GGA-PBEsol run on (010) monoclinic HfZr3S6 surface (space group C2/m), 21.3-Å-thick slab finished: work function Φ = 4.11 eV
GGA-PBEsol run on (10-10) hexagonal FePt2 surface (space group P63/mmc), 14.9-Å-thick slab finished: work function Φ = 4.69 eV
r²SCAN run on HfTiCu, (110) film, about 11 Å thick finished: work function Φ = 4.05 eV
r²SCAN run on (100) orthorhombic Co3B surface (space group Pnma), 5.1-Å-thick slab finished: work function Φ = 4.45 eV
r²SCAN run on (001) monoclinic Au2Ag8In surface (space group C2/m), 12.5-Å-thick slab finished: work function Φ = 4.20 eV
HSE run on (110) tetragonal Co2NiCu2 surface (space group I4mm), 5.2-Å-thick slab finished: work function Φ = 4.34 eV
HSE run on (11-20) rhombohedral FeCoPtNi surface (space group R3m), 5.2-Å-thick slab (remark: doubtful: the k-mesh, or the interpolation on it, may be too coarse) finished: work function Φ = 4.45 eV
r²SCAN run on (110) cubic AgAuPdSn surface (space group F-43m), 4.6-Å-thick slab (remark: doubtful) finished: work function Φ = 4.38 eV